First-principles data

PBEsol gives B diffusion along the Σ11 (113)[1-10] symmetric tilt grain boundary in bcc Mo (remark: the same calculation in r2SCAN missed its lab check) a solute segregation energy from the preferred site in bulk molybdenum (negative for binding) of -3.74 eV.